DFT results

NbCr<sub>3</sub>C<sub>4</sub> (Pmmm), with the lattice vectors of VCr<sub>3</sub>C<sub>4</sub>; GGA-PBEsol; density of states within about 0.2 eV of the Fermi level 0.790 states/eV per atom; spin polarisation near the Fermi level 26.88 %; largest spin moment on one atom 0.892 μB
rock-salt TiC (Fm-3m), at 8 GPa; AM05; density of states within about 0.2 eV of the Fermi level 0.148 states/eV per atom
Pt6GeSi2 (P-62m), -2% uniaxial strain along [11-20]; GGA-PBEsol; density of states within about 0.2 eV of the Fermi level 0.213 states/eV per atom; energy relative to the unstrained cell 1.131 meV/atom; uniaxial stress, positive in tension -1.297 GPa
delta2-molybdenum mononitride; PBE+SOC; density of states within about 0.2 eV of the Fermi level 0.473 states/eV per atom; mean Fermi velocity 6.825 10⁵ m/s